GGA-PBE predicts that orthorhombic Pt$_{2}$GeSi [Pmc2$_{1}$] (+2.4% strain along [001], no Poisson relaxation) has a theoretical energy gap of 0.00 eV. GFN1-xTB (tight binding) gives W3MoS4Se4 [P3m1] (+1.2% uniaxial strain along [1-100]) (remark: doubtful) an effective mass of electrons of 0.98 mₑ. r²SCAN gives monoclinic CdZn$_{2}$SeTe$_{2}$ [Cm] a cell volume per atom of 28.5 Å³ per atom. GGA-PBEsol predicts that triclinic SnGeSi$_{2}$O$_{8}$ [P1] has a lattice parameter a of 5.037 Å, a cell length b of 5.039 Å, a c-axis lattice parameter of 7.303 Å, a mass density of 3.364 g/cm^3, a mean nearest-neighbor separation of 1.684 Å and a minimum first-shell coordination distance d$_{min}$ of O of 1.619 Å. LDA predicts that orthorhombic RbVMnO$_{6}$ [Imma] (under biaxial strain of +0.75% in the (100) plane) has a lattice parameter a of 6.691 Å, a cell length b of 6.942 Å, a c-axis lattice parameter of 9.692 Å, a mass density of 4.239 g/cm^3, a mean nearest-neighbor separation of 1.929 Å and a minimum first-shell coordination distance d$_{min}$ of Mn of 1.765 Å. GGA-PBE predicts that trigonal SnSiO$_{4}$ [P-3m1] has a harmonic mean of the directional hole effective masses of 2.440 mₑ, a Hill-averaged shear modulus G$_{H}$ of 24.14 GPa, a VRH-averaged elastic modulus E of 66.91 GPa, a C$_{11}$ of 126.4 GPa, a C$_{12}$ of 69.09 GPa and a C$_{13}$ of 75.17 GPa. GGA-PBEsol predicts that rhombohedral Sn$_{3}$Si [R3m] has a mean density of states in a window of roughly ±0.2 eV centred on E$_{F}$ of 0.072 states/eV per atom. GGA-PBEsol gives GeBiAsTe4 [I-4m2] (remark: doubtful) a mean density of states in a window of roughly ±0.2 eV centred on E$_{F}$ of 0.321 states/eV per atom. GGA-PBE predicts that zinc-blende aluminium phosphide [F-43m] (under biaxial strain of +1% in the (001) plane) has an energy relative to the unstrained structure of 1.595 meV per atom and a mean in-plane stress (negative in compression) of 1.222 GPa. MACE-MPA-0 (machine-learned potential) predicts that monoclinic AgAuSn$_{6}$Bi$_{2}$ [C2] has a heat of formation of -0.01 eV per atom. MACE-MPA-0 (machine-learned potential) predicts that rutile-type vanadium(II) fluoride has a lowest ω$_{opt}$(Γ) (< 0 if imaginary) of 67.62 1/cm. PBE+D3(BJ) gives tetragonal CdHgBr$_{4}$ [P-4m2] (under biaxial strain of -0.75% in the (001) plane) an ε$_{∞}$ (isotropic average) of 4.299. GGA-PBEsol predicts that trigonal CoCuAl [P3m1] has a theoretical energy gap of 0.00 eV. GGA-PBEsol predicts that monoclinic VPtTe$_{4}$ [P2/m] (P = 8 GPa) has a lattice parameter a of 5.387 Å, a cell length b of 3.703 Å, a c-axis lattice parameter of 6.675 Å, a mass density of 9.435 g/cm^3, a mean nearest-neighbor separation of 2.632 Å and a minimum first-shell coordination distance d$_{min}$ of Pt of 2.629 Å. LDA predicts that NaLiTaNbO6 [C2] (-1.5% uniaxial strain along [001]) has a harmonic mean of the directional hole effective masses of 1.877 mₑ. GGA-PBE predicts that orthorhombic ErFeSi [Pnma] has a heat of formation of -0.59 eV per atom.